{"compound": "ordered Mg0.5Zn0.5Se", "space_group": "R3m, rhombohedral", "method": "DFT (PBEsol)", "n∞ (orientational average)": 2.452}
{"compound": "Al6P5As", "space_group": "P-4m2, tetragonal", "method": "DFT (PBEsol)", "n∞ (orientational average)": 2.922}
{"compound": "KBSiS4", "space_group": "I-4, tetragonal", "method": "DFT (PBEsol)", "n∞ (orientational average)": 2.231, "signed birefringence (nε − nω)": -0.059}
{"compound": "MgZn7SSe7", "space_group": "P3m1, trigonal", "method": "DFT (PBEsol)", "n∞ (orientational average)": 2.603}